First-principles data

gallium and vanadium co-doped tetragonal-phase Hf0.5Zr0.5O2 (P42/nmc), at 9.38% and 9.38% of cation sites, respectively, zero stress, one Hf13Zr13Ga3V3O64 special quasirandom structure (SQS) | DFT (LDA) (remark: not checked against measurements; the tetragonal cell is distorted, and is tetragonal only on average) | calculated band gap (counting any defect levels): 2.22 eV
single N-for-Si substitution in the terminating Ni/Si plane of NiSi(111), shortest axis b, longest axis c, nitrogen relaxes out of the lattice site | rev-vdW-DF2 (remark: this method missed its lab check on pure metals) | substitution energy (N taken from gaseous NH3 minus 3/2 H2, Si returned to solid Si): 1.46 eV | segregation energy (from the like site 4.9 Å deep, negative if this site is favored): -2.38 eV